Task: estimate the AM05 result for Ba2ZnF6 (I4/mmm) (-1% biaxial strain in the (110) plane).
Answer: E$_{strain}$ 0.820 meV/atom and average in-plane stress (σ$_{xx}$ + σ$_{yy}$)/2 (tensile > 0) -0.973 GPa